Simulation summary

With rev-vdW-DF2, we obtain for an ordered monolayer of the phosphonic acid C6H6F9O3P (R-PO(OH)2 → RPO3H* + ½ H2, R = 1H,1H,2H,2H-perfluorohexyl) on bare W(110) (2.36 molecules per nm², 1 per cell) a number of gauche dihedrals in the tail chains of 0 per cell, a number of adsorbate–surface bonds averaged over the molecules of 3 per molecule and a mean d(O_mol–W_surf) of 2.26 Å.